Calculated properties

## CdAl2SnO6 (P-3m1), silver atom occupying a cadmium lattice site, 1 out of 4
r²SCAN results
substitution energy E_sub: 2.82 eV

## Mg2NiO4 (Imma), cobalt atom occupying a nickel lattice site, 1 out of 8
PBEsol results
remark: doubtful
substitution energy E_sub: -0.71 eV